Computed values

## C₂₂H₁₈CuN₁₀O₁₄S₄ (1-10) surface (#2), O-terminated, with half a plane of O₂N₂H₂, H, C₂O and N beneath, from the bulk band edges
DFT-HSE06 results
ionization potential: 6.63 eV

## Ba3Al4O9 (P-1), (010) surface, ending in O over 2 Al, from the bulk band edges
DFT-HSE06 results
ionization potential: 6.50 eV

## Ca₂O₆RuSc (010) surface (#14), O-terminated, with O and Ca beneath, from the bulk band edges
DFT-r2SCAN results
ionization potential: 5.89 eV

## Cd₂MgSSe₂ (110) surface (#36), MgCdSeS-terminated, with MgCdSeS beneath, from the bulk band edges
r²SCAN+rVV10 results
ionization potential: 6.32 eV

## LaAsO3 (P21/m), (001) surface, ending in O over As, from the bulk band edges
DFT-HSE06 results
ionization potential: 5.93 eV

## brannerite-type CuV2O6 (C2/m), (010) surface, ending in half a plane of CuV2O6 over CuV2O6, from the bulk band edges
DFT-r2SCAN results
ionization potential: 7.29 eV

## F₅K₂PdRb (101) surface (#127), F-terminated, with F, RbPd (out of RbPdF) and F beneath, from the bulk band edges
DFT-r2SCAN results
ionization potential: 6.72 eV

## chalcopyrite As₂GaIn (101) surface, terminated by half a plane of As, with Ga beneath, from the bulk band edges
r²SCAN+rVV10 results
ionization potential: 4.79 eV

## Ca3Al2N4 (P21/c), (100) surface, ending in Ca over N, from the bulk band edges
DFT-r2SCAN results
ionization potential: 3.78 eV

## AgInS₄Zn₂ (001) surface (#121), terminated by half a plane of Zn, with 2 S beneath, from the bulk band edges
DFT-HSE06 results
ionization potential: 6.10 eV

## Ge₂N₆Sr₅ (001) surface (#15), Sr-terminated, with N beneath, from the bulk band edges
DFT-r2SCAN results
ionization potential: 2.24 eV

## lithium hydrogen difluoride (LiHF₂) (#166), (10-14) face, F-terminated, with LiH beneath, from the bulk band edges
DFT-r2SCAN results
ionization potential: 9.92 eV